First-principles data

## tungsten monophosphide (#187), S at the P position, 1 in 18
DFT-r2SCAN results
average DOS within approximately ±0.4 eV of the Fermi level: 0.337 states/eV per atom

## HfPdSi (#62), neutral vacancy on the Hf sublattice, 24-atom cell, from the pure elements
DFT-PBE results
defect formation energy: 3.83 eV

## Si₉C (#160), (11-20) surface, 7.4 Å film
DFT-r2SCAN results
remark: doubtful: it includes the strain energy of another functional's geometry
surface energy per unit area: 1.24 J/m2

## Ge₂PBr (#31), two-dimensional (2D) nanosheet, 2 layers
DFT-r2SCAN results
electron affinity χ: 4.31 eV

## Al5P2As3 (Cm), neutral Al vacancy (site 2 of 5), 30-atom cell, from the pure elements
DFT-PBEsol results
defect formation energy: 4.38 eV

## CrTiN₂ (#123)
DFT-PBE results
remark: doubtful: the average over energy may be far from the value at the Fermi level itself, and can even change the other way
average DOS within approximately ±0.4 eV of the Fermi level: 0.412 states/eV per atom
spin polarization P close to the Fermi level: -0.07 %

## Cd2SSe (P3m1), Sb substituting for S, 1 in 9
PET-OMat-S (machine-learned potential) results
substitution energy E_sub: 2.02 eV

## Sb₂Se₂Te (#160)
PBE+D3 results
remark: doubtful: it includes the strain energy of another functional's geometry
ΔH_f: -0.23 eV per atom

## W₂MoS₃Se₃ (#8)
PET-OMat-S+D3(BJ) (machine-learned potential) results
ΔH_f: -0.79 eV per atom

## Nb₂Mo₂SSe₇ (#156), neutral vacancy on the Se sublattice (site 4 of 7), 36-atom cell, from the pure elements
rev-vdW-DF2 results
defect formation energy: 2.57 eV

## AlB2-type tantalum diboride, Hf at the Ta position, under +0.75% of biaxial strain in the (0001) plane, 1 in 8
LAK results
substitution energy E_sub: -1.25 eV

## Al₄GaAs₅ (#8)
DFT-r2SCAN results
harmonic mean of the directional hole effective masses: 0.235 mₑ

## Co₃Ni₃Cd₂N₂ (#47), O at the N position (next to 4 Co and 2 Ni), 12.5% O
DFT-PBEsol results
lattice parameter a: 3.736 Å
unit-cell edge length b: 3.798 Å
lattice parameter c: 7.714 Å
doped-site bond distance d_avg, averaged over the 6 nearest neighbours: 1.947 Å
relative change in mean atomic volume: 0.503 %

## hexagonal tungsten silicide (#180), neutral vacancy on the W sublattice, 27-atom cell
DFT-PBE results
average outward movement of the atoms coordinating the defect site: -0.061 Å
maximum atomic displacement in the host lattice: 0.127 Å

## 3R-molybdenum(IV) selenide, two-dimensional (2D) nanosheet, 4 layers
DFT (LDA) results
remark: doubtful
valence band maximum below the vacuum level: 5.23 eV

## IrO2 (P42/mnm), (110) surface, 6.4 Å film
SevenNet-0 (machine-learned potential) results
surface energy per unit area: 0.91 J/m2

## lanthanum copper oxytelluride (#129), (100) surface, 8.3 Å film
SevenNet-l3i5 (machine-learned potential) results
surface energy per unit area: 0.54 J/m2

## HfWN₂ (#187), (11-20) surface, 5.9 Å film
PET-MAD-S 1.6 (machine-learned potential) results
surface energy per unit area: 2.66 J/m2

## In₂GaSb₃ (#119), (100) surface, 4.5 Å film
DFT-PBEsol results
valence band maximum below the vacuum level: 4.77 eV

## NaLaOSe (#160), (11-20) surface, 8.0 Å film
DFT-PBE results
computed minimum direct band gap: 2.349 eV

## niobium(IV) carbide (#139)
rev-vdW-DF2 results
average DOS within approximately ±0.4 eV of the Fermi level: 0.359 states/eV per atom

## Na₂PtC₂ (#164)
DFT-PBE results
average volume per atom: 18.7 Å³ per atom

## HgLiTe (Pnma), (100) surface, 11.8 Å film
PET-OMAD-S (machine-learned potential) results
remark: doubtful: the cells may differ in a second way, such as a distortion that only some of them made, so their differences needn't come from the stated change
surface energy per unit area: 0.29 J/m2

## Fe₂Co₂₁B₆ (#225)
PW91 results
average DOS within approximately ±0.4 eV of the Fermi level: 1.055 states/eV per atom
spin polarization P close to the Fermi level: -48.08 %
maximum site-projected spin moment: 2.757 μ_B

## Cd₂ZnSeSTe (#25), neutral vacancy on the Zn sublattice (next to 2 S and 2 Te), 24-atom cell
DFT-PBE results
remark: doubtful: the moment doesn't fit the electron count, so bands are partly filled on this k-mesh
computed largest energy gap near the Fermi level: 0.626 eV
computed electronic gap between occupied and empty levels: 0.000 eV

## GaSiGe2 (P1), neutral Ga vacancy (next to 3 Ga, 4 Ge and 3 Si), 32-atom cell
PBE+D3(BJ) results
average DOS within approximately ±0.4 eV of the Fermi level: 0.373 states/eV per atom

## InGaO₃ (#155)
DFT-PBE results
crystal density: 6.631 g cm⁻³
nearest-neighbor distance averaged over all atoms: 2.057 Å
lattice parameter a: 5.345 Å
lattice parameter c: 14.12 Å
average distance d_avg from Ga to the 6 nearest atoms: 2.055 Å

## ZnCdIn₄O₈ (#216)
DFT (LDA) results
G_VRH: 51.13 GPa
Young's modulus E in the Hill approximation: 138.2 GPa
largest normal-mode wavenumber at the simulation cell's Brillouin-zone center: 629.6 1/cm
mixing energy relative to CdIn₂O₄ and ZnIn₂O₄ in the Fd-3m structure: 12.30 meV/atom
isotropic Poisson ratio (VRH): 0.351
longitudinal sound speed in the polycrystalline material: 5.673 km s⁻¹

## LaSi₂TaO₈ (#119), (100) surface, 10.3 Å film
HSE06@PBE results
electron affinity χ: 3.22 eV

## RuCoAl₂ (#123)
DFT-PBEsol results
lattice parameter a: 2.913 Å
lattice parameter c: 5.792 Å
crystal density: 7.228 g cm⁻³
nearest-neighbor distance averaged over all atoms: 2.505 Å
shortest interatomic distance d_min: 2.492 Å

## gallium(III) nitride, C at the N position, 1 in 18
mBJ results
cell spin magnetic moment: 1 μ_B
maximum site-projected spin moment: 0.298 μ_B

## Hf₂VSe₆ (#12)
PBE+D3(BJ) results
average DOS within approximately ±0.2 eV of the Fermi level: 0.484 states/eV per atom
spin polarization P close to the Fermi level: 76.13 %
maximum site-projected spin moment: 1.215 μ_B